Simulation summary

a-InGaZnO<sub>4</sub>, Zn atom (bonded to 4 O; 3.55 Å from the defect) at an O vacancy holding one H (charge -1; as H on metal; the missing O was bonded to 2 Ga and 1 Zn; nearest metals In at 2.0 Å, In at 2.1 Å, In at 2.4 Å, Ga at 2.8 Å and Ga at 3.5 Å); r²SCAN (remark: such values missed their lab check; a learned potential made the glass; it may ionize in a larger cell; metals trap two of the electrons, and in HSE06 such forms are almost never as stable as charge +1); ⁶⁷Zn quadrupole coupling C_Q (eQV_zz/h): 24.6 MHz; η<sub>Q</sub>: 0.77